Calculated properties

Q: What does PET-OMat-S+D3(BJ) (machine-learned potential) give for GaIn4N5 in Imm2?
A: The volume is 15 Å³ per atom.

Task: estimate the DFT-HSE06 result for BSiPN4 in R3 (+3% biaxial strain in the (10-10) plane).
Answer: theoretical smallest direct gap 5.808 eV